DFT (PBEsol) predicts that the band of the antisymmetric C-H stretch of CH3 bonded to Al (2 modes per cell) at the reacting site after the step O-SiMe3* + AlMe2(OiPr) → O-AlMe(OiPr)* + SiMe4 (earlier: SiMe3(NMe2) binds at O-H and loses NMe2 as HNMe2) on α-cristobalite SiO$_2$(101) slab bearing 4.9 single silanols (≡Si-OH) per square nanometer of surface (A$_{cell}$ = 1.6 nm²) (remark: the product may have lower forms) has a ⟨d⟩ of the stretching bonds of 1.105 Å.